{"compound": "zincblende GaAs", "system": "gallium–boron complex (Ga_As–B_Ga), in its lowest form at each charge", "method": "HSE", "remark": "it may have changed its form; a charge isn't stable at this strain", "formation energy relative to the unstrained crystal at -2% biaxial strain in the (001) plane, most stable orientation, defect charge +1, Fermi energy at the valence band edge [meV]": -112}
{"compound": "the reaction Mo((CH3)3CN)2(N(CH3)2)2* → Mo(CH3C(CH2)(CH3)N)((CH3)3CN)(N(CH3)2)2* + H* on Mo(321) precovered with 5.4 CO per nm²", "system": "1.67 nm² cell", "method": "harmonic transition-state theory on rev-vdW-DF2", "remark": "this method missed its lab check on clean surfaces' barriers; may be too fast, as any rise to the separated fragments isn't counted", "decadic logarithm of the forward rate coefficient in s⁻¹ at 200 °C": 7.9, "decadic logarithm of the forward rate coefficient in s⁻¹ at 300 °C": 8.8, "decadic logarithm of the forward rate coefficient in s⁻¹ at 400 °C": 9.5, "log10 of the reactive sticking coefficient at 300 °C, neglecting site blocking by the layer": 0.0}
{"compound": "a-Al2O3/a-SiO2 stack", "system": "O atom (bonded to 4 Al at 1.82 to 1.99 Å; 4.8 Å from the defect's centre; 1.6 Å into the amorphous Al2O3 from the interface) at an O vacancy with added 2 F (charge 0; 1.8 Å into the amorphous Al2O3 from the interface) in a stack", "method": "r²SCAN ΔSCF on HSE06 geometries", "remark": "atoms' shifts narrowly missed their lab check; one small model of the interface; includes a wider rearrangement of the stack", "change in the same atom's O 1s binding energy on introducing the defect [eV]": 0.44}
{"compound": "InAs (F-43m) with 6.25% of the In atoms replaced by Pb (1.1×10²¹ cm⁻³)", "system": "periodic array of neutral dopants, at the undoped r2SCAN+rVV10 lattice, no spin-orbit coupling", "method": "HSE06 on r²SCAN geometries", "remark": "not checked against measurements; its carriers are neither clearly free nor bound", "cell volume times rms matrix element of the dopant potential between conduction states separated by 1.03 Å⁻¹ and lying 1.19 eV from the band edge [eV Å³]": 190}
{"compound": "(0001) Al0.25Ga0.75N capped with Al2O3", "system": "Ga atom (bonded to 1 F at 1.83 Å and 3 N at 1.92 to 1.93 Å; bonded to the added F; 1.1 Å into the Al0.25Ga0.75N from the interface at the Ga face (0001) of Al0.25Ga0.75N) at a Ga dangling bond (backed by three N) with added F (charge 0; 0.2 Å into the Al0.25Ga0.75N from the interface at the Ga face (0001) of Al0.25Ga0.75N) in a stack", "method": "HSE", "remark": "one small model of the interface; the glass has partly ordered", "Ga IAO charge (ground state) [e]": 0.98}
{"compound": "parallel-stacked bilayer PbBr2 of CdI2 type with AbC–AbC layer sequence", "system": "sites lettered from the bottom, anions in capitals", "method": "rev-vdW-DF2", "remark": "not checked against measurements; sensitive to the choice of valence shells", "perpendicular distance between facing atomic planes of neighbouring layers [angstrom]": 2.942}
{"compound": "Cu at the Σ3 (111)[1-10] STGB in bcc W", "system": "interstitial, 1.44 solute atoms per nm²", "method": "r²SCAN", "nearest-neighbour Cu–W spacing (minimum) [angstrom]": 2.31, "net atomic charge of the Cu solute from Bader analysis [e]": -0.58, "GB expansion along the plane normal, referenced to the clean GB [angstrom]": 0.17}
{"compound": "2×1-reconstructed (100) face of silicon with one hydrogen atom chemisorbed on every dimer atom", "system": "band of the C-H stretch of CH bonded to two C and Ru (4 modes per cell) at the reacting site after the step Si-H* + Ru(EtCp)(dmpd) → Si-Ru(EtCp)* + Hdmpd (dmpd = 2,4-dimethylpentadienyl), 1.2 nm² cell", "method": "rev-vdW-DF2", "remark": "not checked against measurements; the product may have lower forms", "IR band intensity per simulation cell (electric field along the surface normal) [km/mol]": 1.3}
{"compound": "Al3Sc", "space_group": "Pm-3m", "system": "L12 structure, under a constant hydrostatic pressure of 4 GPa, in tension along [100], other stresses relaxed, stress and strain counted from the hydrostatic state", "method": "r²SCAN", "true stress at 1% tensile strain [GPa]": 2.11, "true stress at 2.5% tensile strain [GPa]": 5.11, "true stress at 5% tensile strain [GPa]": 9.61, "true stress at 7.5% tensile strain [GPa]": 13.3, "true stress at 10% tensile strain [GPa]": 16.1, "true stress at 12.5% tensile strain [GPa]": 17.7}
{"compound": "In-Ga-Zn oxide (amorphous, 10:1:1 metal atomic ratio)", "system": "O atom (bonded to 3 In and 1 Zn at 2.08 to 2.22 Å), defect-free, quenched sample 5", "method": "r²SCAN", "remark": "such values missed their lab check; a learned potential made the glass", "¹⁷O quadrupolar coupling constant C_Q [MHz]": -4.30, "asymmetry parameter of the nuclear quadrupole interaction": 0.89}
{"compound": "a single Ir adatom at a close-packed step of Au(100)", "method": "r²SCAN+rVV10", "remark": "this method missed its lab check on metal adatoms; the adatom is metastable, as it's lower once it enters or rearranges the surface; functionals disagree on its spin", "adsorption energy at the step foot, relative to the free atom (negative = bound) [eV]": -4.742}
{"compound": "a-InGaO (In:Ga = 3:1)", "system": "In atom (bonded to 5 O at 2.11 to 2.19 Å), defect-free, quenched sample 6", "method": "HSE06 on r²SCAN geometries", "remark": "such values missed their lab check, which had only other elements; a learned potential made the glass", "¹¹⁵In NQCC (C_Q) [MHz]": 269}
{"compound": "HfZrO4", "space_group": "Pc", "system": "Y on Zr's site next to interstitial H, an ordered alloy, in its lowest form at each charge", "method": "HSE", "remark": "not checked against measurements", "ΔE^f (q = 0, hydrostatic, ΔV/V0 = -1.5%) [meV]": 155, "ΔE^f (q = 0, hydrostatic, ΔV/V0 = +1.5%) [meV]": -150, "strain-induced shift in formation energy under -2% in-plane biaxial strain on (001), charge state q = 0 [meV]": 264, "strain-induced shift in formation energy under +2% in-plane biaxial strain on (001), charge state q = 0 [meV]": -232, "formation energy change ΔE_form of the defect in charge state 0 (uniaxial stress ∥ [100], -1% strain) [meV]": 39, "formation energy change ΔE_form of the defect in charge state 0 (uniaxial stress ∥ [100], +1% strain) [meV]": -34}
{"compound": "wurtzite GaN", "space_group": "P63mc", "system": "P on N's site next to a vacancy of N, net spin 1 μB at charge 0 and 0 μB at charge -1", "method": "r²SCAN", "remark": "such values missed their lab check", "PL FWHM (0 K, hole capture, initial charge -1) [eV]": 0.38}
{"compound": "beta-Si3N4", "space_group": "P63/m", "system": "Mg on Si's site next to Ti on Si's site, net spin 1 μB at charge +1 and 0 μB at charge 0", "method": "r²SCAN", "remark": "the spin is unsure; one charge would lose its carrier to a band; depends on the cell's size; such values missed their lab check", "reorganization energy in charge state +1, from the optimized geometry of charge state 0 [eV]": 0.25, "S (q = +1, from the q = 0 geometry)": 2.5, "accepting-mode phonon energy ħΩ for charge state +1, along the +1/0 configuration coordinate [meV]": 49, "reorganization energy in charge state 0, from the optimized geometry of charge state +1 [eV]": 0.28, "S (q = 0, from the q = +1 geometry)": 2.7, "accepting-mode phonon energy ħΩ for charge state 0, along the +1/0 configuration coordinate [meV]": 64}
{"compound": "the gas-phase protolysis V(N(CH3)2)4 + HCOOH → V(N(CH3)2)3(HCOO) + HN(CH3)2", "method": "transition-state theory with Eckart tunneling on ωB97M-V//ωB97X-D3(BJ)", "remark": "this method missed its lab check on rates; overstated, as the saddle lies below the reactants", "log10 of the bimolecular rate constant in cm³/(molecule·s) at 100 °C (high-pressure limit)": -11.7, "log10 of the bimolecular rate constant in cm³/(molecule·s) at 200 °C (high-pressure limit)": -12.4, "log10 of the bimolecular rate constant in cm³/(molecule·s) at 300 °C (high-pressure limit)": -12.9, "log10 of the bimolecular rate constant in cm³/(molecule·s) at 400 °C (high-pressure limit)": -13.2}
{"compound": "MFM capacitor at 0 V (ferroelectric: Pca21 Hf0.5Zr0.5O2 (001), both electrodes: Si-terminated CoSi2 (001))", "system": "8 cation planes thick, ordered alloy, fluorite-type CoSi2 strained to fit the film, abrupt single-domain model, polarization counted from cubic fluorite, with 1/2 O removed and 1/2 F added for each outermost cation at its top interface, polarized toward the top interface", "method": "RPBE on r²SCAN+rVV10 geometries", "remark": "the same calculation in HSE06 missed its lab check; the electrode is strained by up to 5.1%", "φBn at the interface where P points from the electrode into the film [eV]": 1.43, "electron barrier Φe at the interface with positive bound polarization charge [eV]": 1.67, "p-type Schottky barrier with polarisation pointing away from the interface [eV]": 2.71, "hole barrier height for polarization directed toward the interface [eV]": 2.47}
{"compound": "an interstitial O2 molecule in amorphous In-Ga-Zn oxide (In:Ga:Zn = 1:1:2)", "system": "mean over sites beside voids", "method": "r²SCAN", "remark": "a learned potential made the glass; not checked against measurements; it may sooner change its charge at most sites; a lower hop is often missed; one hop doesn't show how mobile it is; the sites that gave a value needn't be typical", "lowest Em (single O2 hop, q = 0) [eV]": 1.66}
{"compound": "the aqueous equilibrium [Ce(H2O)8]³⁺ + C7H3NO4²⁻ ⇌ [Ce(C7H3NO4)(H2O)6]⁺ + 2 H2O", "system": "ligand, in any protonation state: dipicolinate", "method": "r²SCAN-D4/SMD//B3LYP-D4 with 12 explicit outer waters", "remark": "the same calculation in ωB97M-V/SMD missed its lab check; the method's mean absolute error on like measurements is 2.9 log units; a structure keeps a stray imaginary mode; Ce's f orbital was held fixed, which can move it by several kJ/mol", "binding constant expressed as log10 K at 25 °C": 14.9}
{"compound": "Ir(acac)(CO)2(ads) → Ir(CO)2(ads) + acac(ads) on Ir(211) at a precoverage of 2.2 Si nm⁻²", "system": "1.82 nm² cell, acac: acetylacetonate", "method": "rev-vdW-DF2", "remark": "this method missed its lab check on clean surfaces' barriers; the saddle has no imaginary mode on a rigid slab; it binds differently on the clean surface", "ΔΔE_TS (covered − clean, each vs. gas phase) [eV]": 1.66}
{"compound": "the second intermediate in the aqueous cleavage of the Ge-Ge bond of GeH3-GeH3 (a cluster model of germanium) by F⁻ with NH4⁺", "system": "3 further explicit waters, etchant at 1 mol/L, its parts already together, direct path with no adduct; at this point: with the bond broken and a new group on the center", "method": "ωB97M-V/SMD//B3LYP-D4", "IAO charge on the central Ge atom [e]": 0.84, "IAO charge q(Ge) of the leaving atom [e]": -0.39}
{"compound": "interstitial B at the Si-terminated NiSi2(111)–Ta-terminated WC-type TaN(0001) coincidence boundary", "system": "one solute atom per 0.88 nm², matched at 7:12 surface cells, rotated by 10.9°, TaN strained by -1% and -1%", "method": "r²SCAN", "remark": "not checked against measurements; an idealized interface, with no sites tried inside the TaN; the fracture surfaces are metastable; the host has moments that may be an artifact; the conductor would break within itself first; a host atom has crossed to the other face", "bulk-to-free-surface segregation energy of an interstitial solute, bulk NiSi2 to TaN fracture surface (negative ⇒ segregation favoured) [eV]": -4.25}
{"compound": "GaAlSb2", "space_group": "P-4m2", "system": "N on Sb's site, an ordered alloy", "method": "r²SCAN+rVV10 with HSE06 band edges", "remark": "a charge may not be stable", "minimum stable charge state [e]": -2}
{"compound": "reaction Ru(MeCp)2* → Ru(cyclo[C(CH2)CHCHCHCH])(MeCp)* + H* on Ru(0001) precovered with 7.5 NH per nm²", "system": "1.59 nm² cell", "method": "harmonic transition-state theory on optB88-vdW//rev-vdW-DF2", "remark": "the same calculation in rev-vdW-DF2 missed its lab check on clean surfaces' barriers; the layer has a lower arrangement that the search missed; any barrier to entering the layer is left out; may be too fast, as any rise to the separated fragments isn't counted", "log10 of the reactive sticking coefficient at 300 °C, neglecting site blocking by the layer": -4.8}
{"compound": "Ru2Al3", "space_group": "I4/mmm", "system": "one C atom captured by the Al monovacancy, the lowest of the inequivalent Al sites, C next to 4 Ru and 1 Al, including the vacancy's formation, C taken from CH4 with release of H2, removed Al referred to the pure element", "method": "r²SCAN+rVV10 on rescaled r²SCAN geometries", "remark": "not checked against measurements", "energy of solution ΔE_sol (ZPE not included) [eV]": 4.01, "energy of dissolution (r2SCAN ZPVE included) [eV]": 3.44}
{"compound": "hydroxylated monoclinic HfO2(-111), with 2.3 terminal OH and 2.3 bridging OH per nm²", "system": "C atom (bonded to 2 H and O, and to O of the surface) of intact adsorbed HCHO, coverage 0.76 per nm²", "method": "r²SCAN ΔSCF on r²SCAN+rVV10 geometries", "remark": "not checked against measurements; a bond of the surface opens", "C 1s CLS (reference: C bonded to 2 H and O in HCHO gas) [eV]": -2.20, "ΔEIS(C 1s) vs. C bonded to 2 H and O in gaseous HCHO [eV]": 0.09, "ΔBE_final(C 1s) vs. gas-phase HCHO, C with 2 H and O neighbours [eV]": -2.29}
{"compound": "hydroxylated (101) face of α-cristobalite SiO2 with 4.9 OH nm⁻² present as single silanols", "system": "band of the bend of OH bonded to Hf and Si (the lower in wavenumber of 2 such; one mode per cell) at the reacting site after the step Ta-O-H* + HfCl4 → Ta-O-HfCl3* + HCl (earlier: TaCl5 binds at O-H and loses Cl as HCl, then H2O replaces the grafted group's Cl with OH, releasing HCl (four times)), 1.6 nm² cell", "method": "rev-vdW-DF2", "remark": "such values missed their lab check in r2SCAN+rVV10; the product may have lower forms; less sure, as it couples to atoms that were held", "harmonic frequency ω [1/cm]": 538}
{"compound": "reaction Pt(CH3)3Cp(g) + 8 H2O(g) → Pt(s) + 8 CO(g) + 15 H2(g)", "method": "ωB97M-V with measured sublimation enthalpies", "remark": "this method missed its lab check", "ΔH_rxn(298 K) [eV]": 8.52}
{"compound": "V_O + N near the interface of a-HfO2 on a-SiO2", "system": "2.7 Å into the amorphous HfO2 from interface 1", "method": "HISS", "remark": "one site in one model; the defect moves or rebonds away from this site; includes a wider rearrangement of the stack; the same calculation in HSE06 missed its lab check", "+4/+3 trap level above the valence band edge of amorphous HfO2 [eV]": 1.93}
{"compound": "the aqueous conversion of [Cu(C5H8NO2)(H2O)4]⁺ (octahedral, doublet, ligand bound by 1 amine N and 1 carboxyl O) to [Cu(C5H8NO2)(H2O)2]⁺ (square planar, doublet, ligand bound by 1 amine N and 1 carboxyl O)", "system": "balanced by liquid water; ligand, in any protonation state: L-prolinate", "method": "PBE0-D3(BJ)/SMD//B3LYP-D4 with no outer waters", "remark": "not checked against measurements", "standard Gibbs free energy change at 25 °C [kJ/mol]": 0.1}
{"compound": "aluminum-doped α-Ga2O3, R-3c, with Al substituting for 1.56% of the Ga atoms (6.5×10²⁰ /cm³)", "system": "periodic array of neutral dopants, at the undoped r2SCAN lattice, no spin-orbit coupling", "method": "TASK on r²SCAN geometries", "remark": "not checked against measurements", "v_doped/v_undoped (conduction band velocity, supercell folding corrected, at the filling level for one electron per dopant)": 0.99, "Bloch character of the unfolded conduction band at the filling level for one electron per dopant atom [%]": 100, "Al contribution to the conduction band at the energy reached by filling it with one electron per dopant [%]": 0.2, "percentage contribution of the replaced atom to the undoped conduction band, at the level it would fill to if each dopant gave one electron [%]": 0.9}
{"compound": "Ta2N", "space_group": "P-31m", "system": "Zn on N's site, the lowest of the inequivalent sites, rich limits set by the pure elements or spontaneous vacancies, ignoring other compounds", "method": "RPBE on r²SCAN geometries", "remark": "not checked against measurements", "solution energy of Zn under Ta-rich conditions, relative to bulk Zn [eV]": 3.77, "solution energy of Zn under N-rich conditions, relative to bulk Zn [eV]": 6.12}